Calculated properties

Fm-3m Rb2S(111) on P63/mmc InSe(0001) / r²SCAN+rVV10 / W_sep 0.192 J m⁻² / shortest interatomic distance across the interface 3.42 angstrom / interface dipole Δ -1.37 eV
rhombohedral Bi2Te3(0001) grown on cubic TlBr(110) / r²SCAN+rVV10 / W_sep 0.283 J m⁻² / shortest interatomic distance across the interface 3.51 angstrom / interface dipole Δ -0.192 eV
cubic CoSi(110) grown on cubic NiAl(110) / r²SCAN+rVV10 / W_sep 2.83 J m⁻² / shortest interatomic distance across the interface 2.14 angstrom / contact potential difference Φ(film) − Φ(substrate) 0.147 eV
tetragonal BaTe3(100) grown on rhombohedral RbPrSe2(10-11), coincidence cell 2 / r²SCAN+rVV10 / W_sep 0.661 J m⁻² / shortest interatomic distance across the interface 3.25 angstrom / interface dipole Δ 1.49 eV
hexagonal MoP(10-10) grown on orthorhombic NbB(010) / r²SCAN+rVV10 / W_sep 5.53 J m⁻² / shortest interatomic distance across the interface 2.50 angstrom / contact potential difference Φ(film) − Φ(substrate) 1.37 eV
hexagonal PbI2(0001) grown on rhombohedral Al2O3(01-12), coincidence cell 2 / r²SCAN+rVV10 / W_sep 0.265 J m⁻² / shortest interatomic distance across the interface 3.24 angstrom / interface dipole Δ -0.129 eV
tetragonal SnO(001) grown on cubic K2O(110), coincidence cell 2 / r²SCAN+rVV10 / W_sep 0.274 J m⁻² / shortest interatomic distance across the interface 3.52 angstrom / interface dipole Δ 1.36 eV
cubic BeS(110) grown on tetragonal CuGaSe2(101) / r²SCAN+rVV10 / W_sep 0.246 J m⁻² / shortest interatomic distance across the interface 2.22 angstrom / interface dipole Δ -0.252 eV
rhombohedral RbTmS2(10-14) grown on orthorhombic As2SO6(001) / r²SCAN+rVV10 / W_sep 0.367 J m⁻² / shortest interatomic distance across the interface 2.45 angstrom / interface dipole Δ -0.207 eV
hexagonal WC(11-20) grown on tetragonal Zr3GeO8(101) / r²SCAN+rVV10 (remark: this method failed a lab check: work of separation) / W_sep 2.27 J m⁻²
tetragonal Nb3B2(100) grown on cubic Cu(100), coincidence cell 4 / r²SCAN+rVV10 / W_sep 3.77 J m⁻² / shortest interatomic distance across the interface 2.04 angstrom / contact potential difference Φ(film) − Φ(substrate) -0.572 eV
cubic Al(100) grown on monoclinic HfO2(111) / r²SCAN+rVV10 (remark: this method failed a lab check: work of separation) / W_sep 0.996 J m⁻²
tetragonal Sr4P2O(001) grown on tetragonal CdZnTe2(100) [zincblende (110)] / r²SCAN+rVV10 / W_sep 0.714 J m⁻² / shortest interatomic distance across the interface 2.40 angstrom / interface dipole Δ -1.31 eV
orthorhombic CaSO4(100) grown on tetragonal Bi2O2Te(101) / r²SCAN+rVV10 / W_sep 0.267 J m⁻² / shortest interatomic distance across the interface 2.91 angstrom / interface dipole Δ 0.0980 eV
cubic TiIr3(100) grown on cubic Ca4Al6O13(100) / r²SCAN+rVV10 (remark: this method failed a lab check: work of separation) / W_sep 1.38 J m⁻²
trigonal Ta2C(0001) grown on cubic Be2C(111) / r²SCAN+rVV10 (remark: this method failed a lab check: work of separation) / W_sep 4.58 J m⁻²
F-43m InAs(111)A on R-3c Al2O3(0001) / r²SCAN+rVV10 / W_sep 1.07 J m⁻² / shortest interatomic distance across the interface 2.43 angstrom / interface dipole Δ 0.752 eV
P21/c Ba3P14(10-1) on P63/mmc BaAgSb(10-12) / r²SCAN+rVV10 / W_sep 0.510 J m⁻² / shortest interatomic distance across the interface 2.52 angstrom / interface dipole Δ -0.305 eV
cubic Ca2Ta2O7(110) grown on tetragonal ZrO2(100), coincidence cell 2 / r²SCAN+rVV10 / W_sep 1.54 J m⁻² / shortest interatomic distance across the interface 1.96 angstrom / interface dipole Δ 0.281 eV
tetragonal PbTiO3(100) grown on cubic RbHgF3(100) / r²SCAN+rVV10 / W_sep 1.57 J m⁻² / shortest interatomic distance across the interface 1.90 angstrom / interface dipole Δ 0.117 eV
tetragonal Zr9S2(110) grown on cubic ZrRh3(110) / r²SCAN+rVV10 / W_sep 5.38 J m⁻² / shortest interatomic distance across the interface 2.47 angstrom / contact potential difference Φ(film) − Φ(substrate) -0.944 eV
Ag(111)/YOF(0001) / r²SCAN+rVV10 (remark: this method failed a lab check: a work of adhesion's change between two substrates) / W_sep 0.440 J m⁻² / W_adh (upper limit 2 × metal surface energy) 0.439 J m⁻² / angle of contact 130 degrees
Pm-3m CoAl(100) on R-3m Sb(0001), fit 2 / r²SCAN+rVV10 / W_sep 3.29 J m⁻² / shortest interatomic distance across the interface 2.38 angstrom / contact potential difference Φ(film) − Φ(substrate) 0.177 eV
cubic MgO(100) grown on cubic GaAs(110) / r²SCAN+rVV10 / W_sep 0.301 J m⁻² / shortest interatomic distance across the interface 3.05 angstrom / interface dipole Δ -0.102 eV
Mo(110)/BeO(10−10) / r²SCAN+rVV10 (remark: this method failed a lab check: a work of adhesion's change between two substrates) / W_sep 1.13 J m⁻² / W_adh (upper limit 2 × metal surface energy) 1.13 J m⁻² / angle of contact 132 degrees
monoclinic BaO2H2(10-1) grown on trigonal CaCd2Sb2(0001) / r²SCAN+rVV10 / W_sep 0.719 J m⁻² / shortest interatomic distance across the interface 2.25 angstrom / interface dipole Δ -1.57 eV
cubic NiSi2(110) grown on cubic GaN(110) / r²SCAN+rVV10 (remark: this method failed a lab check: work of separation) / W_sep 2.00 J m⁻²
monoclinic Bi2Se3O10(100) grown on rhombohedral Ge4As2Te7(0001) / r²SCAN+rVV10 / W_sep 0.175 J m⁻² / shortest interatomic distance across the interface 3.27 angstrom / interface dipole Δ -0.00221 eV
monoclinic NbAs2(20-1) grown on cubic TbAs(100) / r²SCAN+rVV10 / W_sep 1.09 J m⁻² / shortest interatomic distance across the interface 2.53 angstrom / contact potential difference Φ(film) − Φ(substrate) 1.27 eV
trigonal Co2AlSi2(01-11) grown on cubic Na2S(110), coincidence cell 4 / r²SCAN+rVV10 (remark: this method failed a lab check: work of separation) / W_sep 0.757 J m⁻²
orthorhombic PdSi(011) grown on hexagonal WC(10-10) / r²SCAN+rVV10 / W_sep 2.65 J m⁻² / shortest interatomic distance across the interface 1.83 angstrom / contact potential difference Φ(film) − Φ(substrate) -0.701 eV
Fm-3m CoSi2(111) on P63/mcm Ti5Si3(0001) / r²SCAN+rVV10 / W_sep 3.48 J m⁻² / shortest interatomic distance across the interface 2.32 angstrom / contact potential difference Φ(film) − Φ(substrate) 2.32 eV